Calculated properties

Crystal  Space group  Method  Net moment [μB/atom]
Br6 Mn1 Ni1 Rb2  I4/m  r2SCAN+U+rVV10  0.30